Q: What does PBE give for SnGe (#186)?
A: The lattice constant a is 4.385 Å, the length of lattice vector c is 7.198 Å, the density ρ is 5.301 g/cm³, the mean nearest-neighbour distance is 2.687 Å and the mean bond length at the Sn site for 4-fold coordination is 2.690 Å.

Q: What does r2SCAN give for silicon replacing indium in fluorite-type In2Au (1 out of 16)?
A: The lattice constant a is 6.543 Å, the average nearest-neighbor distance at the 4-coordinate dopant site is 2.682 Å and the ΔV/V (per-atom volumes) is -1.307 %.